{"compound": "Ru(tmm)(CO)2 adsorbed on Al-terminated RuAl(100)", "system": "tmm: trimethylenemethane", "method": "rev-vdW-DF2", "remark": "a bond is so stretched that an adsorbate may be little more than its pieces", "minimum adsorbate–surface Ru–Al distance [Å]": 2.46, "shortest bond from adsorbate Ru to surface Ru [Å]": 3.05, "minimum adsorbate–surface C–Al distance [Å]": 2.11, "length of the longest C-C bond within the adsorbed species [Å]": 1.46, "longest ruthenium-carbon bond length in the adsorbate [Å]": 1.90, "intramolecular C–O bond length of the adsorbed species [Å]": 1.17}